Simulation summary

orthorhombic BeSiN2 [Pna21] / GGA-PBE / aggregate shear modulus 173 GPa / polycrystalline elastic modulus E 411 GPa / isotropic Poisson's ratio 0.189 / elastic constant C11 488 GPa / elastic constant C12 117 GPa / elastic constant C13 76.5 GPa